DFT results

r2SCAN on r2SCAN+rVV10 geometries predicts that one triplet O2 molecule in non-crystalline TiSi2O6 (at one cell's bottleneck, in a ring of 2 Ti, 4 Si and 6 O atoms, centred 1.97 Å from the nearest atom of the undisturbed glass, closest contact O to O 2.52 Å) (remark: not checked against measurements; a learned potential made the glass; the search can miss sites where the gas takes an electron or reacts) has a bottleneck energy of the easiest permeation path through the glass, relative to the permeant in vacuum of 0.95 eV and a diffusion activation energy E_D (maximum along the most favourable pathway through the glass, measured from the most stable site) of 1.05 eV. r2SCAN+rVV10 gives one Ne atom in non-crystalline Al3O3N (at one cell's bottleneck, in a ring of 5 Al, 1 N and 4 O atoms, centred 1.8 Å from the nearest atom of the undisturbed glass, closest contact Ne to O 2.22 Å) (remark: not checked against measurements; a learned potential made the glass; bonds of the glass change) a bottleneck energy of the easiest permeation path through the glass, relative to the permeant in vacuum of 2.15 eV, a diffusion activation energy E_D (maximum along the most favourable pathway through the glass, measured from the most stable site) of 1.33 eV and a change in the permeation barrier due to zero-point motion of 0.04 eV. rev-vdW-DF2 on r2SCAN+rVV10 geometries predicts that one Ar atom in non-crystalline CaMgSi2O6 (at one cell's bottleneck, in a ring of 1 Ca, 2 Mg, 3 Si and 6 O atoms, centred 1.97 Å from the nearest atom of the undisturbed glass, closest contact Ar to O 2.52 Å) (remark: not checked against measurements; a learned potential made the glass; bonds of the glass change) has a bottleneck energy of the easiest permeation path through the glass, relative to the permeant in vacuum of 2.45 eV and a diffusion activation energy E_D (maximum along the most favourable pathway through the glass, measured from the most stable site) of 2.52 eV. r2SCAN on r2SCAN+rVV10 geometries predicts that one Kr atom in non-crystalline Zr2Al2O7 (at one cell's bottleneck, centred 0.89 Å from the nearest atom of the undisturbed glass, closest contact Kr to O 2.59 Å) (remark: not checked against measurements; a learned potential made the glass; bonds of the glass change; the gas only turns or shifts at the saddle; a lower path may be missing) has a bottleneck energy of the easiest permeation path through the glass, relative to the permeant in vacuum of 6.66 eV and a diffusion activation energy E_D (maximum along the most favourable pathway through the glass, measured from the most stable site) of 2.46 eV. r2SCAN+rVV10 gives one NH3 molecule in amorphous GeO2 (remark: not checked against measurements; a learned potential made the glass; in some cells a lower path may be missing, or one of the path's saddles is unconfirmed, so the barrier may be too low) a median permeation activation energy E_P (5 cells, maximum along the most favorable pathway through the glass, measured from the free gas) of 0.09 eV, a permeation barrier including zero-point energy, from the gas phase to the top of the easiest path through the glass (median over 5 cells) of 0.21 eV, a median percolation barrier for diffusion through 5 glass cells, each measured from its deepest site of 1.37 eV and a ZPE-corrected diffusion barrier (highest point on the lowest-barrier path through the glass, relative to the most stable site, median of 5 cells) of 1.36 eV. r2SCAN+rVV10 gives one N2 molecule in amorphous Y2Si2O7 (at one cell's bottleneck, in a ring of 4 Y, 2 Si and 6 O atoms, centred 1.15 Å from the nearest atom of the undisturbed glass, closest contact N to O 2.32 Å) (remark: not checked against measurements; a learned potential made the glass; bonds of the glass change; a lower path may be missing) a bottleneck energy of the easiest permeation path through the glass, relative to the permeant in vacuum of 3.22 eV, a diffusion activation energy E_D (maximum along the most favourable pathway through the glass, measured from the most stable site) of 2.74 eV and a change in the permeation barrier due to zero-point motion of 0.07 eV. PBE0-D3(BJ) on r2SCAN+rVV10 geometries gives one NO molecule in non-crystalline As2Se3 (at one cell's bottleneck, centred 2.6 Å from the nearest atom of the undisturbed glass, closest contact N to As 2.49 Å) (remark: not checked against measurements; a learned potential made the glass; the search can miss sites where the gas takes an electron or reacts; the gas only turns or shifts at the saddle; the barrier is only a lower bound for its path) a bottleneck energy of the easiest permeation path through the glass, relative to the permeant in vacuum of 0.56 eV and a diffusion activation energy E_D (maximum along the most favourable pathway through the glass, measured from the most stable site) of 0.77 eV. r2SCAN+rVV10 gives one HCl molecule in amorphous GeSe2 (at one cell's bottleneck, in a ring of 10 Ge and 10 Se atoms, centred 2.49 Å from the nearest atom of the undisturbed glass, closest contact H to Se 2.03 Å) (remark: not checked against measurements; a learned potential made the glass) a bottleneck energy of the easiest permeation path through the glass, relative to the permeant in vacuum of 0.25 eV, a diffusion activation energy E_D (maximum along the most favourable pathway through the glass, measured from the most stable site) of 0.72 eV and a change in the permeation barrier due to zero-point motion of 0.03 eV.